First-principles data

formula, symmetry, system, theory, remark, result, experiment
cesium hydrogen sulfide, I4/m, -, DFT (r2SCAN), -, E_f -0.94 eV per atom, CsSH (Pm-3m): formation enthalpy = -263 kJ/mol (298 K)
ordered Zr₀.₈Ti₀.₂N, R-3m, -, DFT (r2SCAN), -, "ΔR between polarizations at 633 nm 1 points; mean interband contribution to Im ε between 800 and 2500 nm 10.4; volume-normalized absorption cross-section of a small spherical particle in water, averaged over λ = 700–1350 nm 0.9 μm² per μm³; volume-normalized absorption cross-section of a small spherical particle in water, averaged over λ = 400–700 nm 62.7 μm² per μm³", -
dibarium silicide, Pnma, (001) face, DFT (r2SCAN), -, surface energy 0.45 J/m², -
BaTm2O4, Cmcm, -, hybrid DFT (HSE06), 4f levels left out, calculated energy band gap 4.42 eV, -
CsP₃O₈, P-3, -, r²SCAN+rVV10, -, shear modulus 44 GPa; modulus of elasticity in tension 104 GPa, -
CuAlSnS₄, P4₁22, -, r²SCAN+rVV10, -, E_f -0.80 eV per atom, -
calcium ferrate(VI), P2/c, -, DFT (r2SCAN), -, largest atomic magnetic moment 2.11 μ_B; volume magnetization μ0M 0.00 T; FM stabilisation energy against the most favourable competing order -67 meV per magnetic atom, -
La₂SbO, P4/nmm, -, r²SCAN+rVV10, -, E_f -2.37 eV per atom, -